* wurtzite gallium nitride, (Ge_Ga–Mn_Ga) defect complex, in its lowest form at each charge: r2SCAN meta-GGA (remark: not checked against measurements) V_rel (q = 0) 2.7 Å^3, formation energy sensitivity to equibiaxial tensile strain in the (001) plane for the defect with charge 0, ∂E_form/∂ε -56 meV/%, dE_f/dε for uniaxial stress ∥ [100] (ε > 0 in tension, q = 0, min. over orientations) -27 meV/%, rate of change of the formation energy with uniaxial-stress tensile strain along [100], q = 0, highest value over orientations -15 meV/%